DFT results

GaN, complex formed by a Fe dopant on a Ga site and an interstitial Be atom, charge +1, spin 2, about Cs symmetry, nucleus: Ga with 4 N at 1.92 to 1.96 Å, 2.98 Å from the atom with the most spin, mean of 2 alike | r²SCAN on HSE06 geometries (remark: the isotropic part lacks core polarization; in a test radical the isotropic part was over 25% off the all-electron value) | ⁶⁹Ga isotropic hyperfine coupling: 9.47 MHz | anisotropic part (A∥ − a_iso)/2 of the ⁶⁹Ga hyperfine interaction: 0.91 MHz